First-principles data

monoclinic intermetallic TaPd<sub>8</sub>Au<sub>2</sub> (C2/m) / r²SCAN / worst-axis resistivity scaling figure of merit ρ<sub>0</sub> × λ: 30.2 ×10⁻¹⁶ Ω m²
monoclinic Pt<sub>4</sub>SnGe (platinum tin germanide) (C2/c) / r²SCAN / worst-axis resistivity scaling figure of merit ρ<sub>0</sub> × λ: 22.6 ×10⁻¹⁶ Ω m²
Mg8Au2In (C2/m) / r²SCAN / worst-axis resistivity scaling figure of merit ρ<sub>0</sub> × λ: 18.6 ×10⁻¹⁶ Ω m²
tetragonal intermetallic Y<sub>2</sub>IrCu (P4/mmm) / r²SCAN / worst-axis resistivity scaling figure of merit ρ<sub>0</sub> × λ: 11.2 ×10⁻¹⁶ Ω m²
BaCaCuSi3 (Fmmm, #69) / r²SCAN / worst-axis resistivity scaling figure of merit ρ<sub>0</sub> × λ: 114 ×10⁻¹⁶ Ω m²
orthorhombic intermetallic Zn<sub>2</sub>Ga<sub>8</sub>Sn (Cmmm) / r²SCAN / worst-axis resistivity scaling figure of merit ρ<sub>0</sub> × λ: 14.5 ×10⁻¹⁶ Ω m²
tetragonal intermetallic La<sub>4</sub>ScAg<sub>5</sub> (P4/mmm) / r²SCAN / worst-axis resistivity scaling figure of merit ρ<sub>0</sub> × λ: 20.8 ×10⁻¹⁶ Ω m²
monoclinic Y<sub>2</sub>Mn<sub>4</sub>Zn<sub>3</sub>C<sub>3</sub> (yttrium manganese zinc carbide) (C2/c) / r²SCAN / worst-axis resistivity scaling figure of merit ρ<sub>0</sub> × λ: 60.8 ×10⁻¹⁶ Ω m²
Na3Cr2US6 (C2/m, #12) / r²SCAN / worst-axis resistivity scaling figure of merit ρ<sub>0</sub> × λ: 676 ×10⁻¹⁶ Ω m² / transport spin polarization: 100 %
orthorhombic intermetallic SrPt (Cmcm) / r²SCAN / worst-axis resistivity scaling figure of merit ρ<sub>0</sub> × λ: 218 ×10⁻¹⁶ Ω m²
orthorhombic intermetallic LaPtAl<sub>4</sub> (Cmcm) / r²SCAN / worst-axis resistivity scaling figure of merit ρ<sub>0</sub> × λ: 35.6 ×10⁻¹⁶ Ω m²
tetragonal intermetallic Sr<sub>2</sub>AgBi (P4/mmm) / r2SCAN+rVV10 / worst-axis resistivity scaling figure of merit ρ<sub>0</sub> × λ: 62.3 ×10⁻¹⁶ Ω m²
tetragonal intermetallic HfNi<sub>2</sub>Ga<sub>5</sub> (I4/mmm) / r²SCAN / worst-axis resistivity scaling figure of merit ρ<sub>0</sub> × λ: 24.6 ×10⁻¹⁶ Ω m²
rhombohedral intermetallic CaAg<sub>2</sub>Al (R-3m) / r²SCAN / worst-axis resistivity scaling figure of merit ρ<sub>0</sub> × λ: 17.5 ×10⁻¹⁶ Ω m²
tetragonal intermetallic YRuSn<sub>3</sub> (I4mm) / r²SCAN / worst-axis resistivity scaling figure of merit ρ<sub>0</sub> × λ: 29.5 ×10⁻¹⁶ Ω m²
La3Ir2Ge4 (C2/m) / r²SCAN / worst-axis resistivity scaling figure of merit ρ<sub>0</sub> × λ: 42.3 ×10⁻¹⁶ Ω m²
orthorhombic intermetallic SrRh<sub>2</sub>Al<sub>3</sub> (Cmcm) / r²SCAN / worst-axis resistivity scaling figure of merit ρ<sub>0</sub> × λ: 26.4 ×10⁻¹⁶ Ω m²
hexagonal UCo<sub>3</sub>B<sub>2</sub> (uranium cobalt boride) (P6/mmm) / r²SCAN / worst-axis resistivity scaling figure of merit ρ<sub>0</sub> × λ: 35.0 ×10⁻¹⁶ Ω m² / transport spin polarization: -36 %
triclinic Bi<sub>2</sub>CoPd<sub>3</sub>O<sub>8</sub> (bismuth cobalt palladium oxide) (P-1) / r2SCAN+U / worst-axis resistivity scaling figure of merit ρ<sub>0</sub> × λ: 206 ×10⁻¹⁶ Ω m²
rhombohedral Sc<sub>5</sub>PTe<sub>4</sub> (R-3m) / r²SCAN / worst-axis resistivity scaling figure of merit ρ<sub>0</sub> × λ: 33.0 ×10⁻¹⁶ Ω m²
FeZnAl2 (P4/mmm) / r²SCAN / worst-axis resistivity scaling figure of merit ρ<sub>0</sub> × λ: 19.0 ×10⁻¹⁶ Ω m²
hexagonal intermetallic Zr<sub>2</sub>IrAl<sub>3</sub> (P6<sub>3</sub>/mmc) / r²SCAN / worst-axis resistivity scaling figure of merit ρ<sub>0</sub> × λ: 35.2 ×10⁻¹⁶ Ω m² / transport spin polarization: -2 %
YFe4B2 (Cmmm) / r²SCAN / worst-axis resistivity scaling figure of merit ρ<sub>0</sub> × λ: 22.3 ×10⁻¹⁶ Ω m² / transport spin polarization: 15 %
orthorhombic intermetallic CaAgAuAl<sub>2</sub> (Imm2) / r²SCAN / worst-axis resistivity scaling figure of merit ρ<sub>0</sub> × λ: 12.5 ×10⁻¹⁶ Ω m²